Simulation summary

| Formula | Symmetry | Case | Theory | Remark | Result |
|---|---|---|---|---|---|
| CaGeO₃ | C2/c, No. 15 | (001) slab, film thickness 5.4 Å | DFT (r2SCAN) | - | electron affinity 2.46 eV |
| calcium niobium nickel arsenide Ca₂NbNi₃As₄ | C222, No. 21 | - | WC | - | density of states within about 0.4 eV of the Fermi level 0.504 states/eV per atom |
| stannite-type Cu₂ZnSnS₄ | - | germanium substituting for zinc, substituted fraction x = 1/4 | hybrid DFT (HSE06) | - | lattice constant a 5.497 Å; lattice constant c 10.93 Å; mean distance from the doped site to its 4 nearest neighbours 2.580 Å; change in volume per atom 2.224 % |
| La5GeSe4 | I4/m | - | r2SCAN+rVV10+SOC | - | density of states within about 0.4 eV of the Fermi level 0.468 states/eV per atom |
| iron boride FeB | Cmcm, No. 63 | cobalt substituting for iron, substituted fraction x = 1/12 | DFT (PBEsol) | - | density of states within about 0.4 eV of the Fermi level 0.778 states/eV per atom; spin polarisation near the Fermi level -50.42 %; net spin moment of the cell 11.58 μB; largest spin moment on one atom 1.212 μB |
| Pb5Sn2Se7 | P-1 | Bi substituting for Sn, 1 in 4 | DFT (PBEsol) | - | substitution energy 0.53 eV |
| scandium molybdenum oxide Sc₂MoO₆ | P4₂/mnm, No. 136 | neutral antisite scandium on the molybdenum sublattice, pure-element reservoirs, 36-atom supercell | SOGGA | doubtful: it includes the strain energy of another functional's geometry | formation energy 2.95 eV |
| Sn4Si2Ge5N | Amm2 | far pair | BEEF-vdW | - | density of states within about 0.4 eV of the Fermi level 0.176 states/eV per atom |
| Ta4Nb4CN3 | P3m1 | neutral O interstitial, 48-atom cell | DFT (r2SCAN) | - | largest shift of a host atom 0.103 Å |
| Ni3S4 | Fd-3m | - | DFT (r2SCAN) | - | density of states within about 0.4 eV of the Fermi level 0.584 states/eV per atom |
| CdHg₅SeTe₅ | P1, No. 1 | neutral tellurium vacancy defect (site 1 of 5), 24 atoms per supercell | PBEsol+D3(BJ) | - | theoretical gap between filled and empty levels 0.000 eV |
| tin silicide SnSi | P2₁, No. 4 | - | r2SCAN+rVV10 | - | onset of strong absorption (10 per μm) 1.291 eV; reflectance at 589 nm 59.28 %; refractive index at 589 nm 5.889; extinction coefficient at 589 nm 3.223; refractive index at 193 nm 0.754; extinction coefficient at 193 nm 2.442 |
| YbPd3 | Pm-3m | - | OFR2 | - | density of states within about 0.4 eV of the Fermi level 0.778 states/eV per atom |
| Ca₂NCl | P6₃/mmc, No. 194 | - | hybrid DFT (HSE06) | - | theoretical band gap 3.68 eV |
| intermetallic CaYIr₂Ga | Imm2, No. 44 | - | r2SCAN+D3(BJ) | - | formation energy -0.79 eV/atom |
| In2Ga2P3As | Amm2 | neutral In-on-P antisite (site 1 of 2), 32-atom cell, from the pure elements | PET-OMat-S (machine-learned potential) | - | formation energy 2.25 eV |
| intermetallic Ag₅Al | Cmmm, No. 65 | neutral silver vacancy defect (site 2 of 3), 36-atom host supercell, Ag-rich regime | BEEF-vdW | doubtful: it includes the strain energy of another functional's geometry | formation energy 0.47 eV |
| rhenium gallium silicide ReGaSi | P4/nmm, No. 129 | (110) slab, film thickness 9.0 Å | WC | doubtful | work function 4.49 eV |
| lead tin selenide Pb₄SnSe₅ | Immm, No. 71 | (100) slab, film thickness 6.4 Å | AM05 | doubtful: it includes the strain energy of another functional's geometry | surface energy 0.55 J/m2 |
| intermetallic Ti₃CoZn₂ | P4/mmm, No. 123 | nickel substituting for cobalt, substituted fraction x = 1/4 | DFT (r2SCAN) | doubtful: two programs disagree under PBEsol | largest spin moment on one atom 1.506 μB |
| RhCo | I41/amd | (100) surface, 3.6 Å film | DFT (r2SCAN) | - | density of states within about 0.2 eV of the Fermi level 0.883 states/eV per atom; spin polarisation near the Fermi level -52.24 %; largest spin moment on one atom 2.210 μB |
| magnesium yttrium aluminum germanide MgYAlGe₂ | P3m1, No. 156 | (112̄0) slab, film thickness 6.4 Å | r2SCAN+SOC | doubtful: it includes the strain energy of another functional's geometry | surface energy 1.18 J/m2 |
| Hf5Ga2C3 | P-1 | neutral Hf interstitial, 30-atom cell | DFT (PBEsol) | - | largest shift of a host atom 3.561 Å |
| BaZrSiO₅ | C2/c, No. 15 | neutral interstitial hydrogen, pure-element reservoirs, 32-atom supercell | DFT (PBEsol) | - | formation energy 2.42 eV |